r2SCAN gives Hg3Zr(111) surface [Pm-3m] (outermost layer Hg3Zr, subsurface Hg3Zr) a γ_surf of 0.9 J m⁻².
r2SCAN gives Ga4Ca3(103) surface [Immm] (outermost layer Ca, subsurface Ga) a γ_surf of 0.8 J m⁻².
r2SCAN gives TiLaGe3(10-10) surface [P63/mmc] (outermost layer Ge, subsurface La) a γ_surf of 1.1 J m⁻².
r2SCAN predicts that the (100) surface of Sm2Cr2C3 [C2/m] (ending in half a plane of C over Sm) has a γ_surf of 1.9 J m⁻².